Ge-I, Co$_\text{Ge}$
functional: HSE06
nearest-neighbour distance d$_{NN}$ of Co (neighbour: Ge), charge 0: 2.39 Å
off-center displacement of Co (charge state 0): 0.05 Å
nearest-neighbour distance d$_{NN}$ of Co (neighbour: Ge), charge -1: 2.36 Å
off-center displacement of Co (charge state -1): 0.06 Å
nearest-neighbour distance d$_{NN}$ of Co (neighbour: Ge), charge -2: 2.33 Å
off-center displacement of Co (charge state -2): 0.07 Å